Compound	Symmetry	System	Functional	Remark	Result	experiment
kesterite copper zinc germanium sulfide	No. 82	selenium on the germanium site (SeGe), on 1 of 4 sublattice sites	HSE	-	calculated widest band gap in the vicinity of the Fermi level 1.017 eV; calculated HOMO-LUMO energy gap ΔE<sub>HL</sub> 1.017 eV	undoped Cu2ZnGeS4 (kesterite, I-4): optical gap 1.85 eV (powder, 298 K, direct-transition Tauc plot, synthesized with 5% sulfur excess, diffuse reflectance)
cubic LiSr<sub>4</sub>B<sub>3</sub>N<sub>6</sub>	Im-3m	neutral vacant B site, 28-atom supercell	HSE	doubtful	calculated widest band gap in the vicinity of the Fermi level 1.436 eV	-
monoclinic CrPO<sub>5</sub>	Cc	substitutional W impurity at the Cr site, 1-in-4 replacement	HSE	-	calculated widest band gap in the vicinity of the Fermi level 2.315 eV; calculated HOMO-LUMO energy gap ΔE<sub>HL</sub> 2.315 eV; total spin moment per cell 4 Bohr magnetons; maximum local spin moment 1.670 Bohr magnetons	-
monoclinic In<sub>3</sub>Ga<sub>2</sub>P<sub>2</sub>Sb<sub>3</sub>	C2	-	evGW0@r2SCAN	-	calculated widest band gap in the vicinity of the Fermi level 0.742 eV; calculated HOMO-LUMO energy gap ΔE<sub>HL</sub> 0.742 eV	-
LiNbO3-type ZnSnO<sub>3</sub>	R3c	-	evGW0@r2SCAN	-	calculated widest band gap in the vicinity of the Fermi level 3.340 eV; calculated HOMO-LUMO energy gap ΔE<sub>HL</sub> 3.340 eV	band gap 3.4 eV
monoclinic scandium aluminum nitride Sc<sub>4</sub>Al<sub>3</sub>N<sub>7</sub>	C2/m	neutral vacant Al site (site 1 of 2), 42-atom supercell	HSE	doubtful: the moment doesn't fit the electron count, so bands are partly filled on this k-mesh	calculated widest band gap in the vicinity of the Fermi level 1.516 eV; calculated HOMO-LUMO energy gap ΔE<sub>HL</sub> 0.000 eV; total spin moment per cell 2.008 Bohr magnetons; maximum local spin moment 0.236 Bohr magnetons	-
Pb5S2Te3	C2/m	-	vdW-DF2	-	calculated widest band gap in the vicinity of the Fermi level 0.668 eV; calculated HOMO-LUMO energy gap ΔE<sub>HL</sub> 0.668 eV	-
Pb5S2SeTe2	C2/m	neutral Te vacancy, 30-atom cell	HSE	-	calculated widest band gap in the vicinity of the Fermi level 0.569 eV; calculated HOMO-LUMO energy gap ΔE<sub>HL</sub> 0.526 eV	-